We ran r2SCAN on Mn2Co2Pd2GaAl (P-4m2) and found that its colour parameter L* is 78, its a* is -5, its yellowness (b*) is 10 and its C* is 11.

We ran r2SCAN on monoclinic Cu5Al (C2/m, no. 12) and found that its colour parameter L* is 87, its a* is 7, its yellowness (b*) is 25 and its C* is 26.